Computed values

According to r2SCAN, orthorhombic Nb5O12F [Pmma, No. 51] has a density of 5.15 g/cm^3. In experiments on Nb5O12F (orthorhombic), the density is 5.09 g/cm³ (calculated from X-ray cell).
At the r2SCAN level, tetragonal Ru2TaGe [I4/mmm, No. 139] shows a density of 12.8 g/cm^3.
According to r2SCAN, hexagonal Li2Pt [P6/mmm, No. 191] has a density of 8.68 g/cm^3.
According to r2SCAN+rVV10, BaSb2S4 [Cc] has a density of 4.38 g/cm^3.